Computed values

At the r2SCAN+rVV10 level, Fm-3m Pd(111) on C2/c PrNbO4(010) (remark: this method failed a lab check: work of separation) shows an interfacial work of separation of 0.996 J/m2.

According to r2SCAN+rVV10, SnSe(010) [Cmcm] on antifluorite Na2Te(111) has an interfacial work of separation of 0.379 J/m2, a shortest interfacial contact distance of 2.97 Å and an interface dipole potential step ΔV of 0.753 eV.

According to r2SCAN+rVV10 with HSE06 band edges, Pt3Sn(111) on Al2O3(0001) (corundum type) has an n-type barrier height of 5.14 eV.

According to r2SCAN+rVV10, cubic YMg(100) on tetragonal AgLaOS(001), fit 2 (remark: this method failed a lab check: work of separation) has an interfacial work of separation of 2.67 J/m2.

According to r2SCAN+rVV10, zircon-type TaBO4(100) on cubic HfO2(111) has an interfacial work of separation of 1.41 J/m2, a shortest interfacial contact distance of 1.92 Å and an interface dipole potential step ΔV of 1.31 eV.

At the r2SCAN level, Bi2Pt2O7 pyrochlore shows a bulk modulus K of 199 GPa.

According to r2SCAN+rVV10, α-Ta(110) on perovskite YScO3(001) (remark: this method failed a lab check: work of separation) has an interfacial work of separation of 2.52 J/m2.

At the r2SCAN+rVV10 level, Cu3Au(111) on zabuyelite-type Li2CO3(001) (remark: this method failed a lab check: a work of adhesion's change between two substrates) shows an interfacial work of separation of 0.420 J/m2, an adhesion energy W_ad (capped at twice the metal's surface energy) of 0.418 J/m2 and a θ_c of 138 degrees.

At the r2SCAN+rVV10 with HSE06 band edges level, monolayer In2Se3-oct stacked on monolayer MoSe2 shows an E_c(In2Se3-oct) - E_c(MoSe2) of -1.41 eV.

At the r2SCAN+rVV10 level, cubic BAs(100) on cubic CsH(100), fit 2 shows an interfacial work of separation of 0.704 J/m2, a shortest interfacial contact distance of 1.53 Å and an interface dipole potential step ΔV of 2.06 eV.

According to r2SCAN+rVV10, hexagonal Si3N4(0001) on rhombohedral RbLaS2(0001), fit 2 has an interfacial work of separation of 0.199 J/m2, a shortest interfacial contact distance of 2.90 Å and an interface dipole potential step ΔV of 1.86 eV.

According to r2SCAN, cubic FeGa4 (No. 229) has a bulk modulus K of 89 GPa.

At the r2SCAN+rVV10 level, tetragonal Ti4O5(100) on zircon-type HfSiO4(100) shows a shortest interfacial contact distance of 2.02 Å and an interface dipole potential step ΔV of -0.862 eV.

At the r2SCAN+rVV10 level, fcc Ni(111) on rhombohedral YOF(0001) (remark: this method failed a lab check: work of separation) shows an interfacial work of separation of 0.553 J/m2.

According to r2SCAN+rVV10 with HSE06 band edges, cubic BaSnO3(100) with a rhombohedral Ba2NF(10-14) overlayer has an E_v(Ba2NF) - E_v(BaSnO3) of 2.36 eV and an E_c(Ba2NF) - E_c(BaSnO3) of 1.62 eV.

According to r2SCAN+rVV10 with HSE06 band edges, defect chalcopyrite ZnIn2Te4(100) covered by cubic HoTe(100), fit 3 (remark: this method failed a lab check: a barrier's change between two metals on one substrate; 4f levels left out) has an n-type barrier height of 0.479 eV and a p-type barrier height of 0.967 eV.

At the r2SCAN level, TiMnFe4 (P3m1) shows a net magnetization of 1.98 μB/atom.

According to r2SCAN, InGaAs2(001) with a HfB2 overlayer has an interface energy per unit area of 2.04 J/m2.

At the HSE06 + SOC level, the AlAs/AlSb0.375As0.625 heterojunction, pseudomorphic on AlAs(001) shows an E_c(AlSb0.375As0.625) - E_c(AlAs) of -0.0173 eV, an E_v(AlAs) - E_v(AlSb0.375As0.625) of -0.751 eV, a computed bandgap of AlAs of 1.99 eV and a computed bandgap of AlSb0.375As0.625 of 1.22 eV.

According to r2SCAN+rVV10 with HSE06 band edges, HfS2 on MoSeS (remark: this method failed a lab check: barrier for holes) has an E_v(MoSeS) - E_v(HfS2) of 0.574 eV.

According to r2SCAN+rVV10 with HSE06 band edges, tetragonal Ga2AsP(001) [zincblende (100)] with a cubic BN(100) overlayer has an E_v(BN) - E_v(Ga2AsP) of -0.875 eV and an E_c(BN) - E_c(Ga2AsP) of 3.16 eV.

According to r2SCAN+rVV10, cubic LaZn(110) on chalcopyrite CuAlTe2(110) (remark: this method failed a lab check: work of separation) has an interfacial work of separation of 1.48 J/m2.

According to HSE06 + SOC, InP/InAs0.125P0.875 on InP(110) has an E_c(InAs0.125P0.875) - E_c(InP) of -0.0416 eV, an E_v(InP) - E_v(InAs0.125P0.875) of -0.0986 eV, a computed bandgap of InP of 1.38 eV and a computed bandgap of InAs0.125P0.875 of 1.24 eV.

At the r2SCAN with HSE06 band edges level, InGaP2(110) with a Ti3SiC2 overlayer (remark: this method failed a lab check: a barrier's change between two contacts on one III–V crystal; this method failed a lab check: a barrier's change between two nitrides or other such compounds on Si or Ge) shows an n-type barrier height of 0.839 eV and a p-type barrier height of 0.895 eV.